First-principles data

r2SCAN+rVV10 on rescaled rev-vdW-DF2 geometries gives the Pd_Cu defect 1.0 Å beneath the Al-terminated (001) surface of θ-CuAl2 (remark: the same calculation in rev-vdW-DF2 missed its lab check on pure metals) an energy to replace one copper atom with palladium using the elemental solids as reservoirs of -1.40 eV and an energy of segregation from the corresponding site 3.5 Å deep to this site (negative if favorable) of -0.23 eV. RPBE on r2SCAN geometries predicts that Sb at an Ni site in a-Ni60Nb40 (mean of the per-site values) (remark: not checked against measurements; a learned potential made the glass; only 2 sites gave a value) has a substitution energy relative to bulk Sb and bulk Ni of 0.69 eV. BEEF-vdW on rescaled rev-vdW-DF2 geometries predicts that Ir in place of one Ni atom 0.1 Å below the Ni/Si-terminated NiSi(010) surface (axes b < a < c) (remark: the same calculation in rev-vdW-DF2 missed its lab check on pure metals) has an E_f(Ir_Ni) vs. solid Ir and FM bulk Ni of -0.11 eV and an energy of segregation from the corresponding site 5.0 Å deep to this site (negative if favorable) of 0.24 eV. r2SCAN+rVV10 on rescaled rev-vdW-DF2 geometries gives Mn in place of one Ru atom 2.3 Å below the Ru(10-11) surface (remark: the same calculation in rev-vdW-DF2 missed its lab check on pure metals) a substitution energy relative to an isolated Mn atom and bulk Ru of -3.48 eV and an energy of segregation from the corresponding site 4.4 Å deep to this site (negative if favorable) of -0.07 eV. r2SCAN+rVV10 on rescaled rev-vdW-DF2 geometries gives a single Zr-for-Pd substitution in the uppermost atomic plane of Pd(100) (remark: the same calculation in rev-vdW-DF2 missed its lab check on pure metals) an energy to replace one palladium atom with zirconium using the elemental solids as reservoirs of -3.46 eV and an energy of segregation from the corresponding site 3.9 Å deep to this site (negative if favorable) of 0.65 eV. RPBE on r2SCAN geometries gives Ag at an Pd site in a-Pd80Si20 (mean of the per-site values) (remark: not checked against measurements; a learned potential made the glass) a substitution energy relative to bulk Ag and bulk Pd of 0.58 eV. RPBE on rescaled rev-vdW-DF2 geometries gives Rh substituting for one Si atom in the top layer of Si/Ti-terminated Ti5Si3(0001) (remark: the same calculation in rev-vdW-DF2 missed its lab check on pure metals) an energy to replace one silicon atom with rhodium using the elemental solids as reservoirs of 0.59 eV and an energy of segregation from the corresponding site 5.1 Å deep to this site (negative if favorable) of -0.48 eV. RPBE on r2SCAN geometries gives B on Ru's site in amorphous Ru37Ta37N26 (mean over sites) (remark: not checked against measurements; a learned potential made the glass; only 2 sites gave a value) a substitution energy relative to bulk B and bulk Ru of 0.57 eV. RPBE on r2SCAN geometries predicts that In at an Ta site in a-Ta75Si25 (mean of the per-site values) (remark: not checked against measurements; a learned potential made the glass) has a substitution energy relative to bulk In and bulk Ta of 1.45 eV. r2SCAN+rVV10 on rescaled rev-vdW-DF2 geometries predicts that substitutional In at the Mo site 1.7 Å below the Si-terminated (10-11) surface of hexagonal MoSi2 (structural relaxation displaces indium from the site) (remark: the same calculation in rev-vdW-DF2 missed its lab check on pure metals) has an E_form(In_Mo) with respect to InH3(g) − 3/2 H2(g) and solid Mo of -0.22 eV and an energy of segregation from the corresponding site 4.6 Å deep to this site (negative if favorable) of -3.00 eV. RPBE on rescaled rev-vdW-DF2 geometries predicts that the Ir_Co defect 4.3 Å beneath the Co/Si-terminated (100) surface of CoSi (remark: the same calculation in rev-vdW-DF2 missed its lab check on pure metals; the clean slab may be magnetic) has an E_f(Ir_Co) vs. solid Ir and FM bulk Co of 0.18 eV. BEEF-vdW on rescaled rev-vdW-DF2 geometries gives S substituting for one Co atom in the top layer of Co/Si-terminated CoSi2(110) (structural relaxation displaces sulfur from the site) (remark: the same calculation in rev-vdW-DF2 missed its lab check on pure metals) an E_sub (S vs. H2S(g) − H2(g), Co vs. FM solid Co) of -0.11 eV and an energy of segregation from the corresponding site 3.8 Å deep to this site (negative if favorable) of -2.30 eV. RPBE on rescaled rev-vdW-DF2 geometries predicts that Pd in place of one Ta atom 1.3 Å below the Al-terminated Al3Ta(110) surface (remark: the same calculation in rev-vdW-DF2 missed its lab check on pure metals) has an energy to replace one tantalum atom with palladium using the elemental solids as reservoirs of 0.11 eV and an energy of segregation from the corresponding site 4.0 Å deep to this site (negative if favorable) of 0.15 eV. r2SCAN meta-GGA gives Ge at an Nb site in a-Ni60Nb40 (mean of the per-site values) (remark: not checked against measurements; a learned potential made the glass; only 2 sites gave a value) a substitution energy relative to bulk Ge and bulk Nb of -0.16 eV. rev-vdW-DF2 gives a single Pd-for-Al substitution in the uppermost atomic plane of Al(111) (remark: this method missed its lab check on pure metals) an energy to replace one aluminum atom with palladium using the elemental solids as reservoirs of -1.42 eV and an energy of segregation from the corresponding site 4.7 Å deep to this site (negative if favorable) of 0.03 eV. BEEF-vdW on rescaled rev-vdW-DF2 geometries predicts that Ta in place of one Ni atom in the top plane of the ferromagnetic Ni(111) surface (remark: the same calculation in rev-vdW-DF2 missed its lab check on pure metals) has an E_f(Ta_Ni) vs. solid Ta and FM bulk Ni of -0.51 eV and an energy of segregation from the corresponding site 4.0 Å deep to this site (negative if favorable) of 0.36 eV.